amorphous HfO<sub>2</sub> surface bearing 6.7 OH groups per nm², reaction O-[C4H12NSi]* + Hf(NO3)4 → O-Hf(NO3)3* + [C4H12NSi]NO3 at a full inhibitor layer of bis(dimethylamino)dimethylsilane (bound by SiMe2(NMe2)2 + H* → SiC4H12N* + C2H7N; 1.7 per nm²), lateral cell area: 1.19 nm² by rev-vdW-DF2//r²SCAN+rVV10 (remark: not checked against measurements; an unconfirmed saddle; one patch of a glass that a learned potential made) → ΔE‡ relative to the separated reactants 1.43 eV, transition-state energy relative to the adsorbed state 1.89 eV
clean (0001) surface of cobalt, reaction Ru(acac)3 → C15H20O6Ru* + H* (by C-H scission; Ru(acac)3 = tris(acetylacetonato)ruthenium), lateral cell area: 1.47 nm² by rev-vdW-DF2//r²SCAN+rVV10 (remark: r2SCAN+rVV10 missed its lab check on barriers; a higher saddle may lie on the way) → ΔE‡ relative to the separated reactants -1.37 eV